DFT results

PET-OMat-S (machine-learned potential) predicts that GeSi2O6 (space group C2) (-0.75% biaxial strain in the (100) plane) has an atomic volume of 13.5 Å^3/atom.

HSE06@PBE predicts that ordered AlP0.375As0.625 (space group Pm) (-3.6% uniaxial strain along [001], other dimensions held) has a theoretical min. direct gap of 1.838 eV.

DFT (PBEsol) gives PbCrO3 (space group Pm-3m) (remark: not the ground state) a density of electronic states g(E) within roughly 0.2 eV on either side of the Fermi level of 0.602 states/eV per atom, a spin polarization near E_F of 99.87 % and a largest on-site spin moment of 1.836 Bohr magnetons. In experiments on it, the ordered moment is 1.9 μB (perovskite, for Cr, neutron diffraction).

PET-OMAD-S (machine-learned potential) gives RhCuAl2 (space group P4/mmm) (+1% biaxial strain in the (001) plane) a strain energy per atom of 0.948 meV per atom and a mean in-plane normal stress in the tension-positive convention of 1.150 GPa.

DFT (PBE) predicts that HfZrSi2O8 (space group I-4m2) (remark: doubtful: it includes the strain energy of another functional's geometry) has a formation energy of -3.09 eV/atom.

SevenNet-l3i5 (machine-learned potential) predicts that BaSrZr2O6 (space group P4/mmm) has an atomic volume of 15.1 Å^3/atom.

DFT (r2SCAN) gives SrCaTa2O6 (space group Imm2) (-3.6% biaxial strain in the (001) plane, other dimensions held) (remark: doubtful) a strain energy per atom of 46.21 meV per atom.

PBE+U predicts that GdCo3Si2 (space group Imma) has an a-axis length of 6.872 angstrom, a length of lattice vector b of 9.119 angstrom and a length of lattice vector c of 5.273 angstrom.

PET-OMat-S (machine-learned potential) predicts that AlTaCSi (space group R3m) has a lowest q = 0 optical phonon frequency ν_opt (minus sign if imaginary) of 154.2 1/cm.

DFT (PBE) gives ordered Hf0.5Zr0.5O2 (space group P2_1/m) (+1.12% shear strain between [001] and [010]) a conduction-band effective mass of 0.91 m_e.

LDA (VWN) gives LaAlGa2O6 (space group R3) a theoretical min. direct gap of 3.162 eV.

DFT (PBEsol) predicts that VTaC2 (space group P-6) (at 20 GPa) (remark: doubtful: the average over energy may be far from the value at the Fermi level itself, and can even change the other way) has a density of electronic states g(E) within roughly 0.4 eV on either side of the Fermi level of 0.433 states/eV per atom.